Simulation summary

Compound	Case	Functional	Remark	Length of the reacting Ru–O bond in the transition-state structure [Å]	Length of the reacting O–Ti bond in the transition-state structure [Å]
bare TiN(100)	reaction RuO4 → RuO3* + O* at a full inhibitor layer of octylphosphonic acid (bound by OctPO3H2 → PC8H18O3* + ½ H2; 5.0 per nm²), 1.78 nm² cell	r2SCAN+rVV10	its electronic state is in doubt; other bonds change too	2.44	1.87